Computed values

r²SCAN+U predicts that monoclinic Li₄BiNiO₆ (C2, #5) has a volume of 9.5 Å³/atom.
r²SCAN+rVV10 predicts that trigonal Sn₂Sb₂Te₅ (P3̄m1, #164) has a ⟨q_Bader⟩(Sn) of 0.69 e, a ⟨q_Bader⟩(Sb) of 0.59 e and a ⟨q_Bader⟩(Te) of -0.51 e.
r²SCAN predicts that monoclinic UNp₂Pu₃N₆ (C2/m, #12) has a net spin moment of 0.00 μB per atom.
r²SCAN predicts that orthorhombic PdAg₆Au₅ (Immm, #71) has a density of states at the Fermi level of 0.22 per eV per atom.
r²SCAN predicts that BaCu2Al9 (I41/amd) has an elastic constant C11 of 124 GPa, an elastic constant C12 of 65.1 GPa, an elastic constant C13 of 52.9 GPa, an elastic constant C33 of 108 GPa, an elastic constant C44 of 36.6 GPa and an elastic constant C66 of 50.7 GPa.
HSE06 gives monoclinic Cs₃NaU₂Te₆ (C2/m, #12) a calculated electronic band gap of 1.93 eV.
r²SCAN gives hexagonal Pt₆AgAuB₂ (P6/mmm, #191) an ε2^inter(3 eV) of 10 and an ε2^inter(5 eV) of 6.5.
r²SCAN gives rhombohedral Dy₂Fe₁₄Al₃ (R3̄m, #166) (remark: 4f moments left out) a logarithmic volume derivative of the magnetic moment of 0.73 and a bulk modulus B of 110 GPa.